Computed values

amorphous Ga₂O₃ (a-Ga₂O₃), Ga atom (bonded to 5 O at 1.92 to 1.97 Å), quenched, defect-free, sample ID 4 by LAK on r2SCAN geometries (remark: such values missed their lab check; a learned potential made the glass) → ⁷¹Ga quadrupole coupling constant (C_Q) 16.3 MHz